First-principles data

trigonal B₂NP (P3m1) by r²SCAN → lattice constant a 2.890 Å, lattice constant c 4.857 Å
orthorhombic ZnMgSiO₄ (Imma) by GGA-PBEsol → lattice constant a 5.704 Å, lattice constant b 5.786 Å, lattice constant c 8.112 Å, density 4.510 g/cm³, mean distance to the nearest neighbour 1.786 Å, mean distance from Si to its 4 nearest neighbours 1.670 Å